## amorphous SiO₂ surface carrying 4.1 × 10¹⁴ OH/cm², loss peak (mostly the O-H stretch of hydrogen-bonded OH bonded to Si) in the infrared difference spectrum (after less before, reacting groups only, field normal to the surface, 20 cm-1 line width) of the step O-H* + O-Hf(NEtMe)3* → (O)2Hf(NEtMe)2* + HNEtMe (earlier: Hf(NEtMe)4 binds at O-H and loses NEtMe as HNEtMe), 1.5 nm² cell
r²SCAN+rVV10 results
remark: not checked against measurements; one small patch, and a learned potential made the glass; the product may have lower forms
infrared (IR) absorption intensity lost per simulation cell, as for one line of the same height: 450 km/mol